With DFT-PBEsol, we obtain for Cu substituting for Al at the Σ9 (221)[1-10] symmetric tilt grain boundary in CsCl-type RuAl (one solute atom per 0.80 nm²) (remark: not checked against measurements) a solute binding energy at the most stable site relative to a substitutional site in bulk RuAl, negative if bound of -0.36 eV.